SiO2-on-Si(001) system compressed by 1.5% along both in-plane axes, O atom (bonded to 2 Si at 1.61 to 1.67 Å with an angle of 135°; 3.3 Å from the defect's centre; 0.8 Å into the amorphous SiO2 from the interface) at a Si dangling bond (backed by three Si) (charge -1; 0.5 Å into the Si from the interface) in a stack / PBEsol ΔSCF on HSE06 geometries (remark: atoms' shifts narrowly missed their lab check; one small model of the interface) / core-level O 1s binding-energy shift (relative to the same atom without the defect): -0.47 eV / initial-state part of the O 1s shift (relative to the same atom without the defect): -0.48 eV / final-state (screening) part of the O 1s shift (relative to the same atom without the defect): 0.01 eV
tetragonal Pt2Si in I4/mmm, sheared along [100] on (011), cell otherwise free to relax / RPBE (remark: the same calculation in r2SCAN missed its lab check; the crystal gives way abruptly) / ideal shear strength (first peak of the true stress): 7.28 GPa
unsupported w-ZnO(10-10) film (P6_3mc, 6 cation layers), 2×1, no adsorbates, 2 N_O + 1 V_O / 34 Å², dopants in cation layer 2 counted from the surface / r2SCAN+rVV10 (remark: not checked against measurements) / mean number of cations bound to N: 4 / mean bond length of N: 1.920 Å / mean Bader charge of N: -1.44 e / shortest distance from N to N: 3.33 Å / shortest distance from N to O vacancy: 3.09 Å / mean change in the bond vectors far from the dopants: 0.01 Å
In-Zn-O in the amorphous phase (In:Zn at. ratio 1:2), Zn atom (bonded to 3 O and 1 H; to 4 O without the defect; 1.85 Å from the defect) at an O vacancy holding one H (charge -1; as H on metal; the missing O was bonded to 4 Zn; nearest metals Zn at 1.8 Å, Zn at 1.8 Å, Zn at 2.0 Å, Zn at 2.1 Å and Zn at 2.9 Å) / HSE06 on r2SCAN geometries (remark: such values missed their lab check; a learned potential made the glass; it may ionize in a larger cell; metals trap two of the electrons, and in HSE06 such forms are almost never as stable as charge +1) / quadrupole coupling C_Q of ⁶⁷Zn: 24.9 MHz
GaAs, oxygen-on-arsenic substitution complexed with a silicon-on-gallium substitution, charge -1, spin 1/2, about Cs symmetry, nucleus: As with 4 Ga at 2.44 to 2.68 Å, 2.68 Å from the atom with the most spin, mean of 2 alike / r2SCAN on HSE06 geometries (remark: this charge is never the stable one; the isotropic part lacks core polarization; in a test radical the isotropic part was over 25% off the all-electron value) / isotropic ⁷⁵As hyperfine coupling a: 296 MHz / axial ⁷⁵As hyperfine coupling b (A∥ = a + 2b): 11.4 MHz
monoclinic Ni3Sn4 in C2/m, Ni3Sn4-type structure, axes b < c < a, β = 105°, in shear on (001) along [010], other stresses relaxed / RPBE / true shear stress (at 1.4% shear strain): 0.76 GPa / true shear stress (at 3.5% shear strain): 1.89 GPa / true shear stress (at 7% shear strain): 3.69 GPa / true shear stress (at 10.5% shear strain): 5.30 GPa / true shear stress (at 14% shear strain): 6.64 GPa / true shear stress (at 16.3% shear strain): 7.21 GPa
hexagonal La2O3 in P-3m1, cobalt-on-lanthanum substitution, Δμi = 0 for all elements, relative to the elemental phases / r2SCAN with HSE06 band edges (remark: not checked against measurements) / formation energy with Fermi level in mid gap: 6.85 eV / most stable charge with Fermi level in mid gap: -1 e
amorphous Si3N4 surface terminated with 4.3 NH2 and 4.3 NH per nm², etch step (*N)2Si(OH)2 + H2O(g) + H2O(g) → (*N)Si(OH)3 + *NH + H2O(g) (H2O breaking the Si-N back bond, with a second H2O as the proton's relay; once the site has reacted with 1 H2O), 1.16 nm² slab cell, reaction at the Si with starting bonds of 1.65 and 1.66 Å to O and 1.74 and 1.74 Å to N, of which the 1.74 Å one is cleaved / HSE06-D3(BJ)//r2SCAN+rVV10 (remark: its edge-sharing tetrahedra may be unusually reactive; one patch of a glass that a learned potential made; one site of one small amorphous model; the surface is metastable, as it has a lower form) / calculated gap of the thin slab with its surface states (after the step, with any gaseous product gone): 4.28 eV / highest occupied level of the slab (after the step, with any gaseous product gone, relative to vacuum): -5.19 eV / lowest unoccupied level of the slab (after the step, with any gaseous product gone, relative to vacuum): -0.91 eV
product complex of the gas-phase protolysis W((CH3)3CN)2(N(CH3)2)2 + HI → W((CH3)3CN)2(N(CH3)2)I + HN(CH3)2, 2S+1 = 1 / PBE0-D3(BJ)//ωB97X-D3(BJ) (remark: not checked against measurements) / enthalpy at 298 K relative to the separated reactants: -132.2 kJ/mol
orthorhombic NiSi in Pnma, substrate-free layer, 1.28 nm thick, parallel to the (100) plane, 20 atomic layers thick, terminated on each side by Si 0.87 Å above the next Ni plane before relaxation, ordered top-side N adsorption at 5.4×10¹⁴ atoms/cm² / r²SCAN (remark: partly reconstructed from the ideal cut; magnetic here, unlike the bulk, perhaps spuriously) / height of N above the film's highest atom: 0.35 Å / shortest distance from adsorbed N to Si: 1.79 Å / shortest distance from adsorbed N to Ni: 1.97 Å
the gas-phase oxidative addition Ru(Me-amd)2(CO) + N2H4 → Ru(Me-amd)2(NH2)2(CO), Me-amd: N,N'-dimethylacetamidinate / transition-state theory with Eckart tunneling on ωB97M-V//ωB97X-D3(BJ) (remark: this method missed its lab check on rates; spin-contaminated; may be far slower at low pressure) / log10 of the reaction probability per collision (100 °C, high-pressure limit): -27.7 / log10 of the reaction probability per collision (200 °C, high-pressure limit): -23.2 / log10 of the reaction probability per collision (300 °C, high-pressure limit): -20.0 / log10 of the reaction probability per collision (400 °C, high-pressure limit): -17.7
InGaZnO4 quenched into the amorphous state at 3 K ps⁻¹, O atom (bonded to 3 Ga; 3.09 Å from the defect) at an O vacancy with one H 2.1 Å away (charge -1; as H on metal; the missing O was bonded to 2 In, 1 Ga and 1 Zn; the metals nearest to the vacant site are In at 1.3 Å, In at 2.1 Å, Ga at 2.3 Å, Zn at 2.7 Å and Ga at 3.4 Å) / HSE06 on r2SCAN geometries (remark: such values missed their lab check; a learned potential made the glass; metals trap two of the electrons, and in HSE06 such forms are almost never as stable as charge +1) / quadrupole coupling C_Q of ¹⁷O: 3.74 MHz
the reactant complex of the gas-phase ligand exchange MoO2(acac)2 + BH3 → MoH(O)2(acac) + BH2OC(CH3)(CHC(CH3)(O)), singlet; acac: acetylacetonate / ωB97X-D3(BJ) / Mo-O distance (bond that the reaction breaks): 1.96 Å / Mo-O Mayer bond order (bond that the reaction breaks): 1.12 / B-H distance (bond that the reaction breaks): 1.22 Å / B-H Mayer bond order (bond that the reaction breaks): 0.96 / Mo-H distance (bond that the reaction forms): 3.48 Å / Mo-H Mayer bond order (bond that the reaction forms): 0.00
the gas-phase reaction MoCp2 + B(OH)(OSiH3)2 → MoH(OB(OSiH3)2)Cp2, second reactant: a molecular model of boron's hydroxyl; surface modeled: silica / PW6B95-D3(BJ)//ωB97X-D3(BJ) (remark: not checked against measurements) / activation enthalpy at 298 K (from separated reactants, triplet path): 89.2 kJ/mol
aluminum interstitial in amorphous MgAl2O4, total charge +3, sample mean over the set of cells / HSE06 on r2SCAN geometries (remark: not checked against measurements; a learned potential made the glass; a lower path may be missing) / barrier to migrate 10 Å from its lowest site: 3.18 eV
GaN, fluorine interstitial defect complexed with a hydrogen interstitial defect, μ_tot(q = +1) = 1 μB, μ_tot(q = 0) = 0 μB, q = 0 in a metastable atomic configuration / DD-r2SCAN (remark: the same atoms are lower as another defect; from an extrapolated curve; such barriers missed their lab check, and real ones can be far lower) / Marcus capture barrier (electron capture at charge +1): 0.19 eV / classical capture barrier from the configuration-coordinate curves (hole capture at charge 0): 0.39 eV / Marcus capture barrier (hole capture at charge 0): 0.22 eV
In-Ga-O in the amorphous phase (In:Ga at. ratio 2:1), In atom (bonded to 5 O; 3.55 Å from the defect) at an O vacancy holding one H (charge -1; as H on metal; the missing O was bonded to 2 In and 1 Ga; nearest metals Ga at 1.9 Å, In at 2.2 Å, In at 2.3 Å, In at 3.0 Å and In at 3.6 Å) / HSE06 on r2SCAN geometries (remark: such values missed their lab check, which had only other elements; a learned potential made the glass; it may ionize in a larger cell; metals trap two of the electrons, and in HSE06 such forms are almost never as stable as charge +1; includes a lasting rearrangement of the glass) / quadrupole coupling C_Q of ¹¹⁵In: 259 MHz
Ge(100)-(2×1), with one OH and one H on each dimer, and every OH on the same side of the row, Cl atom (in Cl3Si; bonded to Si; one of 3 alike) of reacted SiHCl3 (split into Cl3HOSi (with OH from the slab, with no bond to the surface) and H (on Ge)), coverage 0.78 per nm² / PBEsol ΔSCF on r2SCAN+rVV10 geometries (remark: its lab check passed, but had no case like this; other products may be lower) / core-level Cl 2p3/2 binding energy (from the vacuum level of the adsorbate-free surface, calibrated to one measured line): 204.99 eV
surface obtained by adding 1.0 Cl atoms per nm² to bare Cu(100), recoil ejection of CuCl from the surface, CuCl kicked as a unit along the outward surface normal, shared ligands included, bound by 8 Cu-Cu and 3 Cl-Cu bonds, Cu 1.67 Å below the topmost atom, 1.01 nm² supercell, T = 0 K, one 5.193 eV recoil trajectory / r2SCAN molecular dynamics / force pulling the CuCl back (at 16.71 fs): 1.89 eV/Å / force pulling the CuCl back (at 34.89 fs): 1.88 eV/Å / force pulling the CuCl back (at 54.19 fs): 1.65 eV/Å / force pulling the CuCl back (at 80.81 fs): 1.18 eV/Å / force pulling the CuCl back (at 107.09 fs): 1.12 eV/Å / force pulling the CuCl back (at 142.27 fs): 0.90 eV/Å
cubic RhAl in Pm-3m, vacancy-mediated copper diffusion, occupying the Al lattice site, associated with a missing Al atom / r²SCAN (remark: this method missed its lab check) / activation energy of diffusion at a fixed vacancy concentration: 2.52 eV
4H-SiC in P63mc, Mg on Si's site next to interstitial C, 4H polytype, charge -2, on the Si site with 4 C at 1.88 to 1.89 Å and the C site with 4 Si at 1.88 to 1.90 Å, atom: Si with 5 C at 1.85 to 1.94 Å, 1.9 Å from the defect / r2SCAN ΔSCF (remark: such values missed their lab check; the frozen core may make Si's shifts 10 to 20% too large) / core-level Si 2p binding-energy shift (relative to the same site in the perfect crystal): -1.10 eV / core-level Si 2p binding-energy shift (relative to the mean over Si's sites in the perfect crystal): -1.08 eV / initial-state part of the Si 2p shift (relative to the same site in the perfect crystal): -1.02 eV / final-state (screening) part of the Si 2p shift (relative to the same site in the perfect crystal): -0.08 eV
In-Zn-O in the amorphous phase (In:Zn at. ratio 2:1), O atom (bonded to 3 In and 1 Zn; to 2 In and 1 Zn without the defect; 2.68 Å from the defect) at an O vacancy holding two H (charge 0; as two H on metals; the missing O was bonded to 2 In and 2 Zn; nearest metals Zn at 2.1 Å, In at 2.3 Å, In at 2.5 Å, In at 3.0 Å and Zn at 3.3 Å) / LAK on r2SCAN geometries (remark: such values missed their lab check; a learned potential made the glass; includes a lasting rearrangement of the glass) / quadrupole coupling C_Q of ¹⁷O: 3.08 MHz
MgZnO2 (Pmc21) with H on 6.25% of the O sites (2.6×10²¹ cm⁻³), ordered alloy, periodic array of neutral dopants, site beside 2 Mg and 2 Zn, at the undoped r2SCAN lattice, site symmetry m, no spin-orbit coupling / r²SCAN (remark: the same calculation in HSE06 missed its lab check; another form is close in energy, and other methods may prefer it) / rise of the absorption edge (undoped host with as many electrons in rigid bands): 1.588 eV / optical effective mass (undoped host with as many electrons in rigid bands): 0.601 m_e / unscreened plasma energy (undoped host with as many electrons in rigid bands): 2.46 eV
Pca2₁ Hf0.5Zr0.5O2 with Mg on 6.25% and Ta on 12.5% of the cation sites, cell and ions relaxed to zero stress, single Hf13Zr13Ta4Mg2O64 SQS cell / r2SCAN+rVV10 / mean static permittivity (at fixed strain): 23.7 / static permittivity along the long axis a (at fixed strain): 20.8 / static permittivity along b (at fixed strain): 25.6 / static permittivity along the polar axis c (at fixed strain): 24.7